Simulation summary

BiRuTcO6 in R3
functional: DFT (r2SCAN)
crystal density: 7.37 g/cc
energy above the convex hull of competing phases: 180 meV per atom
cohesive energy: 4.77 eV atom⁻¹

monoclinic CaZnHf2N4 in C2/m
functional: DFT (r2SCAN)
crystal density: 8.45 g/cc
energy above the convex hull of competing phases: 44 meV per atom
cohesive energy: 5.88 eV atom⁻¹

BaCaPd2O5 in Aem2
functional: DFT (r2SCAN)
crystal density: 6.42 g/cc
energy above the convex hull of competing phases: 124 meV per atom
cohesive energy: 4.62 eV atom⁻¹
DOS at E_F: 0.03 per eV per atom

monoclinic Ba3Ni3As4 in C2/m
functional: DFT (r2SCAN)
crystal density: 5.80 g/cc
energy above the convex hull of competing phases: 41 meV per atom
cohesive energy: 4.02 eV atom⁻¹
DOS at E_F: 0.40 per eV per atom

orthorhombic Ru6Si in Cmcm
functional: DFT (r2SCAN)
crystal density: 11.38 g/cc
energy above the convex hull of competing phases: 40 meV per atom
cohesive energy: 6.21 eV atom⁻¹
DOS at E_F: 0.56 per eV per atom

rhombohedral ScInHfS5 in R3m
functional: r²SCAN+rVV10
crystal density: 4.50 g/cc
energy above the convex hull of competing phases: 52 meV per atom
cohesive energy: 5.17 eV atom⁻¹

triclinic tantalum trisulphide in P-1
functional: r²SCAN+rVV10
crystal density: 6.06 g/cc
cohesive energy: 5.28 eV atom⁻¹
measured: TaS3 (phase not stated): density 5.959 g/cm³ (x-ray)

monoclinic MnAu6Zn in P2_1/m
functional: DFT (r2SCAN)
crystal density: 16.09 g/cc
energy above the convex hull of competing phases: 6 meV per atom
cohesive energy: 3.34 eV atom⁻¹
DOS at E_F: 0.25 per eV per atom

tetragonal Pa2InSb in I4/mmm
functional: DFT (r2SCAN)
crystal density: 11.11 g/cc
energy above the convex hull of competing phases: 146 meV per atom
cohesive energy: 4.71 eV atom⁻¹
DOS at E_F: 0.80 per eV per atom

hexagonal Ni2GaAlS5 in P6_3mc
functional: DFT (r2SCAN)
crystal density: 3.72 g/cc
energy above the convex hull of competing phases: 1 meV per atom
cohesive energy: 4.19 eV atom⁻¹

monoclinic AuNbSbTe4 in P2_1/c
functional: r²SCAN+rVV10
crystal density: 7.57 g/cc
energy above the convex hull of competing phases: 50 meV per atom
cohesive energy: 3.60 eV atom⁻¹
DOS at E_F: 0.31 per eV per atom

tetragonal Sr5La2Sc2Ti4V2Sb2O17 in I4/mmm
functional: DFT (r2SCAN)
crystal density: 5.49 g/cc
energy above the convex hull of competing phases: 39 meV per atom
cohesive energy: 6.21 eV atom⁻¹
DOS at E_F: 0.14 per eV per atom

MgSiO3 in P63/mmc
functional: DFT (r2SCAN)
crystal density: 3.59 g/cc
energy above the convex hull of competing phases: 302 meV per atom
cohesive energy: 5.75 eV atom⁻¹
measured: MgSiO3 (enstatite, Pbca): density 3.18 g/cm³

tetragonal Fe3CuAl6 in P4/mmm
functional: DFT (r2SCAN)
crystal density: 5.22 g/cc
energy above the convex hull of competing phases: 7 meV per atom
cohesive energy: 4.19 eV atom⁻¹
DOS at E_F: 0.19 per eV per atom

tetragonal lithium gallium oxide in I-42d
functional: r²SCAN+rVV10
crystal density: 4.26 g/cc
energy above the convex hull of competing phases: 16 meV per atom
cohesive energy: 4.82 eV atom⁻¹
measured: LiGaO2 (phase not stated): density 4187 kg/m³ (single crystal, orthorhombic 2mm)

rhombohedral Ca10Ti3O16 in R-3m, treated as non-magnetic
functional: DFT (r2SCAN)
crystal density: 3.35 g/cc
cohesive energy: 6.08 eV atom⁻¹

monoclinic MnGa2Si3 in C2/m
functional: DFT (r2SCAN)
crystal density: 4.38 g/cc
energy above the convex hull of competing phases: 70 meV per atom
cohesive energy: 3.87 eV atom⁻¹
DOS at E_F: 0.21 per eV per atom

BiBO3 in R3m
functional: r²SCAN+rVV10
crystal density: 7.44 g/cc
energy above the convex hull of competing phases: 46 meV per atom
cohesive energy: 5.44 eV atom⁻¹

tetragonal MnPd2Al6 in I4/mmm
functional: DFT (r2SCAN)
crystal density: 4.60 g/cc
energy above the convex hull of competing phases: 156 meV per atom
cohesive energy: 4.05 eV atom⁻¹
DOS at E_F: 0.43 per eV per atom

tetragonal ScTiOsAu in P4/nmm
functional: DFT (PBEsol)
crystal density: 12.07 g/cc
energy above the convex hull of competing phases: 196 meV per atom
DOS at E_F: 0.91 per eV per atom

BiNbO3 in P21
functional: r²SCAN+rVV10
crystal density: 7.35 g/cc
energy above the convex hull of competing phases: 45 meV per atom

trigonal Gd3O4 in P-31m
functional: DFT (r2SCAN)
crystal density: 8.17 g/cc
energy above the convex hull of competing phases: 54 meV per atom
cohesive energy: 6.84 eV atom⁻¹

triclinic Al4O5 in P-1
functional: DFT (r2SCAN)
crystal density: 3.60 g/cc
energy above the convex hull of competing phases: 72 meV per atom
cohesive energy: 6.17 eV atom⁻¹
DOS at E_F: 0.02 per eV per atom

layered perovskite Sr2MoO4 in I4/mmm
functional: DFT (r2SCAN)
crystal density: 5.61 g/cc
energy above the convex hull of competing phases: -7 meV per atom
cohesive energy: 5.69 eV atom⁻¹
DOS at E_F: 0.14 per eV per atom